Simulation summary

optB88-vdW//r²SCAN+rVV10 gives an inhibitor layer of 3-hexyne (bound by hexyne + H* → C6H11*) on hydroxylated monoclinic ZrO2 (-111) surface with a bridging OH density of 4.5 nm⁻² (1.33 nm² surface unit cell) (remark: r2SCAN+rVV10 missed its lab check on layers' densities and losses; sensitive to the site; this layer may not form) a saturation uptake per unit area, until sites run out or further molecules gain over 0.5 eV less than the first of 3.0 molecules per nm².
DD-RSH-CAM predicts that a substitutional N impurity at the O site in ordered Hf0.5Zr0.5O2 [No. 2] (at the 2i position of the ordered alloy, a site surrounded by 1 Hf, 2 Zr and 1 O atoms at 2.20 Å on average) has a minimum N–O interatomic distance in charge state +5 of 1.22 Å, a N dopant offset from the lattice site at q = +5 of 2.14 Å, a minimum N–O interatomic distance in charge state +4 of 1.33 Å, a N dopant offset from the lattice site at q = +4 of 2.11 Å, a minimum N–O interatomic distance in charge state +2 of 1.38 Å and a N dopant offset from the lattice site at q = +2 of 0.95 Å.
rev-vdW-DF2//r²SCAN+rVV10 predicts that the reaction N-H* + HfCp2Me2 → N-Hf(C5H5)Me2* + CpH (HfCp2Me2 = bis(cyclopentadienyl)dimethylhafnium) on AlN(0001) with a mixed 3:1 NH2:NH3 termination, one group on every top Al atom (1.00 nm² surface unit cell) (remark: r2SCAN+rVV10 missed its lab check on barriers; crowded by its periodic images; the polar slab has an unscreened field) has a reaction barrier from the adsorbed state of 2.55 eV and an energy of the transition state with respect to the separated reactants of 1.96 eV.
DFT-HSE06 predicts that V_N–C_B pair in isolated 1L h-BN (remark: the conduction band edge is a weakly bound state; an unsure charge correction; such values missed their lab check) has an Ec − ε(-1/-2) of -0.51 eV.
DFT-r2SCAN predicts that dissolved Co in Hf [P63/mmc] (remark: this method missed its lab check; this route is in doubt) has a Q_int (equilibrium, from the most stable site) of 0.76 eV.
r²SCAN+rVV10 gives the reaction Si-H + H2O → Si-OH + H2 of one molecule with one Si-H bond in a-SiC:H (42 at.% H, Si40C44H60) (single site chosen for low product energy, bond length: 1.49 Å, attacked Si coordination: 1 H + 3 C, leaving H coordination: 1 Si) (remark: the glass is a bond-switching model) a zero-point correction ΔE_ZPE for the intact molecule adjacent to the bond before reaction (vs. isolated molecule and pristine glass) of 0.07 eV, a ΔE_ZPE at the TS (vs. free gas + empty glass) of -0.03 eV and a change in zero-point energy on reaction, from the free gas and the empty glass to the reacted glass and the free by-product of -0.15 eV.
LAK with a full core hole on r²SCAN geometries gives an O atom (neighbours Ga at 1.90 Å (which has 4 O), Zn at 1.97 Å (4 O), Zn at 2.00 Å (4 O), Zn at 2.13 Å (5 O)) in a-InGaZnO (In:Ga:Zn = 2:1:2) (pristine, quenched model 3, 1 eV broadening, energies calibrated against the measured ZnO peak) (remark: such values missed their lab check; a learned potential made the glass) an O K-edge onset energy (σ = 0.25 Mb) of 532.54 eV, a normalized first moment of the O K-edge XAS spectrum over 528–548 eV of 538.50 eV, a position of the 1st of 3 absorption peaks at the O K edge of 534.7 eV, an O K-edge absorption peak energy (2nd of 3 peaks) of 537.8 eV and an oxygen K-edge NEXAFS peak position (3rd peak out of 3) of 542.7 eV.
rev-vdW-DF2//r²SCAN+rVV10 gives the reaction phenol → OPh* + H* (by O-H scission) on bare ruthenium(0001) (1.01 nm² surface unit cell) (remark: r2SCAN+rVV10 missed its lab check on barriers) a reaction barrier from the adsorbed state of 0.37 eV and an energy of the transition state with respect to the separated reactants of -2.12 eV.
DFT-r2SCAN predicts that an O atom (bonded to 3 In at 2.08 to 2.16 Å) in a-InGaZnO (In:Ga:Zn = 3:1:2) (quenched, defect-free, sample ID 1) (remark: such values missed their lab check; a learned potential made the glass) has a ¹⁷O C_Q of 4.21 MHz and an electric-field-gradient (EFG) asymmetry η of 0.69.
ωB97X-D3(BJ) predicts that gaseous AlH3(OH2)⁺ (doublet, cation of: aquatrihydridoaluminium) has a maximum Hirshfeld spin population on a single terminal H atom bonded to the central Al of 0.34 and a Hirshfeld spin population on the aqua ligand of 0.02.
LAK on r²SCAN geometries predicts that an O atom (neighbours Zn at 1.90 Å (which has 4 O), In at 2.12 Å (5 O), In at 2.15 Å (5 O); 2.33 Å from the defect) at interstitial H (charge 0; as H on metal; nearest metals Zn at 1.7 Å, In at 2.4 Å, Zn at 3.0 Å, In at 3.2 Å and Zn at 3.2 Å) in a-InGaZnO (In:Ga:Zn = 4:2:3) (remark: a learned potential made the glass; the structure isn't a minimum in HSE06; this form is never the stable one in HSE06) has an isotropic ¹⁷O hyperfine constant a_iso of -58.0 MHz, a smallest-magnitude principal component of the oxygen-17 hyperfine interaction of -32.0 MHz, a principal ¹⁷O hyperfine coupling constant of intermediate magnitude of -32.0 MHz and a principal ¹⁷O hyperfine coupling constant of largest magnitude of -109 MHz.
HSE06 on r²SCAN geometries gives an O atom (bonded to 2 In and 1 Zn; 3.79 Å from the defect) at interstitial H (charge -1; as a hydroxyl; nearest metals Ga at 2.4 Å, Ga at 2.5 Å, Ga at 2.7 Å, In at 2.8 Å and Ga at 2.9 Å) in amorphous InGaZnO4 (remark: such values missed their lab check; a learned potential made the glass; it may ionize in a larger cell; metals trap two of the electrons, and in HSE06 such forms are almost never as stable as charge +1) a ¹⁷O C_Q of 5.05 MHz.
RPBE-D3//r²SCAN+rVV10 predicts that SiMe3(NMe2) adsorbed on bare rutile SnO2(110) (coverage 0.78 per nm², reacted: its Si on 1 O, rearranged, and in the adsorbate 1 Si-C bond opened and 1 C-N bond formed) (remark: not checked against measurements; electrons probably enter the slab's conduction band, so it's sensitive to the cell and method; depends on the slab's thickness; other products may be lower) has a ΔE_ads, reactive, from the gas phase (exothermic < 0) of -2.62 eV.
r²SCAN+rVV10 predicts that single Sb atom on freestanding graphene containing a V6 pore (one missing hexagon) (adatom binding site, substrate supercell of 66 atoms) has a work function Φ from the vacuum level on the atom's side of 4.48 eV.
r²SCAN+rVV10//rev-vdW-DF2 gives the formation of C* and O* from CO* on the Mo(110) facet with O preadsorbed at an areal density of 10.7 nm⁻² (1.12 nm² surface supercell) (remark: not checked against measurements; the layer has a lower arrangement that the search missed) a reaction energy with each species adsorbed separately of -1.64 eV.
DFT (LDA) predicts that B1 MgO with 1 substitutional Be on the Mg sublattice per 16-formula-unit supercell ((111) film at -1% biaxial strain, space group Cm, pseudocubic axes a ≤ b ≤ c, single domain at 0 K and fixed strain) (remark: not checked against measurements; r2SCAN+rVV10 missed a lab check of how strain shifts anatase's soft mode; r2SCAN+rVV10 misses the rise in permittivity seen in real (Be,Mg)O films) has an out-of-plane polarization change ΔP⊥ under a field of 1 MV/cm applied in the softer sense of 0.83 μC cm⁻² and an energy density ∫E dP on charging to 1 MV/cm in the softer of the two out-of-plane directions of 0.42 J/cm³.